Calculated properties

PtPd4CoSi3 in Pm, no. 6, [001], [010] shear strain component = +2.25% | DFT-PBEsol | DOS within ~0.2 eV of E_F: 0.468 states/eV per atom | spin polarisation in the vicinity of the Fermi level: -40.04 % | largest atomic spin magnetic moment: 0.820 μB | strain energy per atom: 2.294 meV per atom | shear stress τ: 2.401 GPa
B2 LaZn, (111) plane strained biaxially by -3% | DFT (LDA) | DOS within ~0.2 eV of E_F: 0.937 states/eV per atom | mean Fermi speed: 4.826 10⁵ m/s | strain energy per atom: 17.39 meV per atom | mean in-plane normal stress in the tension-positive convention: -3.800 GPa